Q: What does r2SCAN with HSE06's shift give for amorphous SnO2-ZnO-Al2O3-Ga2O3 (34.7 mol% ZnO, 8.1 mol% Al2O3 and 7.5 mol% Ga2O3, balance SnO2) (remark: a learned potential made the glass)?
A: The index of refraction at 633 nm is 1.992.

Task: estimate the r2SCAN+rVV10 result for amorphous B2O3-Al2O3-ZnO (33.3 mol% ZnO and 16.7 mol% Al2O3, balance B2O3) (remark: a learned potential made the glass).
Answer: ρ 2.816 g/cm^3, Young's modulus 59.4 GPa, mean cationic coordination number ⟨CN⟩ 3.64, bond length (mean) 1.636 Å and energy of formation from the elements -2.50 eV/atom

Task: estimate the DFT (r2SCAN) result for B13Fe74Sc13 glass (remark: a learned potential made the glass).
Answer: ρ 6.492 g/cm^3, CN_avg 12.1, bond length (mean) 2.590 Å and energy of formation from the elements 0.0269 eV/atom

Q: What does hybrid DFT (HSE06) give for amorphous La2O3-doped SiO2 (22.7 mol% La2O3) (remark: a learned potential made the glass)?
A: The calculated bandgap with tail states is 5.84 eV.